{"compound": "In2S", "space_group": "Cmcm, #63", "method": "HSE12s", "density of states within about 0.2 eV of the Fermi level [states/eV per atom]": 0.164}
{"compound": "VGe", "space_group": "P213", "method": "HISS", "density of states within about 0.2 eV of the Fermi level [states/eV per atom]": 0.282}
{"compound": "Sc2GeSi2", "space_group": "P4/mbm, #127", "method": "HSE06", "remark": "doubtful", "density of states within about 0.2 eV of the Fermi level [states/eV per atom]": 0.317}
{"compound": "Ag7In", "space_group": "Fm-3m", "method": "LDA", "density of states within about 0.2 eV of the Fermi level [states/eV per atom]": 0.203}
{"compound": "corundum-type V2O3", "space_group": "R-3c", "system": "-1.2% biaxial strain in the (10-10) plane", "method": "LDA", "density of states within about 0.2 eV of the Fermi level [states/eV per atom]": 0.745, "spin polarisation near the Fermi level [%]": 51.81, "largest spin moment on one atom [μB]": 1.300, "observed": "unstrained V2O3 (R-3c): ordered moment 1.2 μB (for V)"}
{"compound": "Hf3TiRh2", "space_group": "P4mm, #99", "system": "-2.25% biaxial strain in the (001) plane, other dimensions held", "method": "LDA", "density of states within about 0.2 eV of the Fermi level [states/eV per atom]": 0.632}
{"compound": "NaMgLaAg", "space_group": "F-43m, #216", "system": "on the lattice of CaMgLaAg", "method": "r²SCAN", "density of states within about 0.2 eV of the Fermi level [states/eV per atom]": 0.956, "mean Fermi velocity [10⁵ m/s]": 3.441, "Drude plasma energy (mean over directions) [eV]": 3.839, "resistivity times mean free path, ρλ (mean over directions) [10⁻¹⁶ Ω m²]": 13.46}
{"compound": "CoPtW2P4", "space_group": "P-3m1", "method": "PBEsol", "density of states within about 0.2 eV of the Fermi level [states/eV per atom]": 0.308, "shear modulus (Hill average) [GPa]": 108.3, "Young's modulus (Hill average) [GPa]": 281.4, "elastic constant C11 [GPa]": 331.0, "elastic constant C12 [GPa]": 161.9, "elastic constant C13 [GPa]": 180.5}
{"compound": "V4LiCuC2", "space_group": "P-6m2, #187", "method": "HSE06", "density of states within about 0.2 eV of the Fermi level [states/eV per atom]": 0.578}
{"compound": "L10 NiFe", "system": "-1.5% uniaxial strain along [100]", "method": "r²SCAN", "density of states within about 0.2 eV of the Fermi level [states/eV per atom]": 0.608, "spin polarisation near the Fermi level [%]": -52.24, "largest spin moment on one atom [μB]": 2.947, "observed": "unstrained Fe0.5Ni0.5 (alloy, Fm-3m): ordered moment 2.6 μB (for Fe, neutron diffraction and magnetometry)"}
{"compound": "TaNbRu6", "space_group": "P4/mmm, #123", "method": "HISS+SOC", "density of states within about 0.2 eV of the Fermi level [states/eV per atom]": 0.807}
{"compound": "Ti3NbCN3", "space_group": "P4/mmm, #123", "system": "on the lattice of Ti3HfCN3", "method": "HSE06", "density of states within about 0.2 eV of the Fermi level [states/eV per atom]": 0.294}
{"compound": "La3As2S", "space_group": "Immm, #71", "method": "HSE06", "density of states within about 0.2 eV of the Fermi level [states/eV per atom]": 0.238, "shear modulus (Hill average) [GPa]": 46.09, "Young's modulus (Hill average) [GPa]": 114.7, "Poisson's ratio (Hill average)": 0.245, "longitudinal speed of sound in a polycrystal [km/s]": 4.805, "transverse speed of sound in a polycrystal [km/s]": 2.794}
{"compound": "MoNi3", "space_group": "P63/mmc, #194", "method": "AM05", "density of states within about 0.2 eV of the Fermi level [states/eV per atom]": 1.047}
{"compound": "SiWCN", "space_group": "P3m1, #156", "method": "MS2", "density of states within about 0.2 eV of the Fermi level [states/eV per atom]": 0.673, "mean Fermi velocity [10⁵ m/s]": 2.606}
{"compound": "Zr2CO", "space_group": "Pmma", "method": "PBEsol", "density of states within about 0.2 eV of the Fermi level [states/eV per atom]": 0.263, "shear modulus (Hill average) [GPa]": 135.0, "Young's modulus (Hill average) [GPa]": 337.2, "Poisson's ratio (Hill average)": 0.249, "longitudinal speed of sound in a polycrystal [km/s]": 7.520, "transverse speed of sound in a polycrystal [km/s]": 4.349}
{"compound": "HfZrMo4", "space_group": "F-43m, #216", "method": "r²SCAN", "density of states within about 0.2 eV of the Fermi level [states/eV per atom]": 0.503, "Drude plasma energy (mean over directions) [eV]": 5.129, "resistivity times mean free path, ρλ (mean over directions) [10⁻¹⁶ Ω m²]": 12.02}
{"compound": "SbO2At", "space_group": "Cmcm, #63", "method": "HSE06+D3(BJ)", "remark": "doubtful", "density of states within about 0.2 eV of the Fermi level [states/eV per atom]": 0.153}
{"compound": "Pb3C2Ge", "space_group": "Imm2, #44", "method": "HSEsol+SOC", "density of states within about 0.2 eV of the Fermi level [states/eV per atom]": 0.089}
{"compound": "W2Ru5Al", "space_group": "Amm2, #38", "method": "PBEsol", "density of states within about 0.2 eV of the Fermi level [states/eV per atom]": 0.808, "shear modulus (Hill average) [GPa]": 107.0, "Young's modulus (Hill average) [GPa]": 287.2, "Poisson's ratio (Hill average)": 0.343, "longitudinal speed of sound in a polycrystal [km/s]": 5.780, "transverse speed of sound in a polycrystal [km/s]": 2.827}
{"compound": "LiRh2Al", "space_group": "Fm-3m, #225", "method": "GAM", "density of states within about 0.2 eV of the Fermi level [states/eV per atom]": 0.740, "mean Fermi velocity [10⁵ m/s]": 5.065}
{"compound": "Ta2Pd", "space_group": "P4/nmm, #129", "method": "HSE06", "density of states within about 0.2 eV of the Fermi level [states/eV per atom]": 0.664}
{"compound": "HfAu4Zn3", "space_group": "P4/mmm", "method": "PBEsol", "density of states within about 0.2 eV of the Fermi level [states/eV per atom]": 0.422}
{"compound": "AgMg3Zn2", "space_group": "Amm2, #38", "method": "LDA", "density of states within about 0.2 eV of the Fermi level [states/eV per atom]": 0.230}
{"compound": "YAgAs", "space_group": "P-6m2, #187", "system": "on the lattice of YPdAs", "method": "HSE06", "density of states within about 0.2 eV of the Fermi level [states/eV per atom]": 0.434, "mean Fermi velocity [10⁵ m/s]": 5.384}
{"compound": "TiCuB", "space_group": "Cmcm, #63", "system": "-1.5% biaxial strain in the (001) plane", "method": "r2SCAN+D3(BJ)", "density of states within about 0.2 eV of the Fermi level [states/eV per atom]": 0.320, "energy relative to the unstrained cell [meV/atom]": 6.224, "mean in-plane stress, positive in tension [GPa]": -6.373}
{"compound": "Hf3NbC2N2", "space_group": "P-6m2", "system": "on the lattice of Hf3ZrC2N2", "method": "r²SCAN", "density of states within about 0.2 eV of the Fermi level [states/eV per atom]": 0.237}
{"compound": "MgCuTe2", "space_group": "Amm2, #38", "system": "on the lattice of MgAgTe2", "method": "r²SCAN", "density of states within about 0.2 eV of the Fermi level [states/eV per atom]": 0.484, "mean Fermi velocity [10⁵ m/s]": 4.575, "Drude plasma energy (mean over directions) [eV]": 3.438, "resistivity times mean free path, ρλ (mean over directions) [10⁻¹⁶ Ω m²]": 22.67}
{"compound": "NiCu3Ag2", "space_group": "P-3m1, #164", "system": "-1% uniaxial strain along [0001]", "method": "optB88-vdW", "density of states within about 0.2 eV of the Fermi level [states/eV per atom]": 0.478, "energy relative to the unstrained cell [meV/atom]": 0.611, "uniaxial stress, positive in tension [GPa]": -1.765}
{"compound": "Sn2GePb5", "space_group": "Cmm2, #35", "system": "+2% biaxial strain in the (001) plane", "method": "HSE03", "density of states within about 0.2 eV of the Fermi level [states/eV per atom]": 0.170, "energy relative to the unstrained cell [meV/atom]": 4.249, "mean in-plane stress, positive in tension [GPa]": 0.859}
{"compound": "B2 FeSi", "system": "-1% biaxial strain in the (110) plane", "method": "PBEsol", "remark": "doubtful: the average over energy may be far from the value at the Fermi level itself, and can even change the other way", "density of states within about 0.2 eV of the Fermi level [states/eV per atom]": 0.339}
{"compound": "Y3N", "space_group": "R-3c, #167", "method": "LDA (VWN)", "density of states within about 0.2 eV of the Fermi level [states/eV per atom]": 1.194}